Calculated properties

Calculations on Zr$_{5}$ZnSb$_{3}$ [P6$_{3}$/mcm] (after r2SCAN structural relaxation) with LAK + Boltzmann transport with a constant mean free path (remark: the same calculation in r2SCAN missed its lab check) yield an apparent carrier conc. n$_{Hall}$ at 295 K (from magnitude of avg. R$_{H}$) of 2.52 ×10²² cm⁻³ and a ratio of Hall mobility to mean free path (in nm) at 295 K of 0.845 cm² V⁻¹ s⁻¹.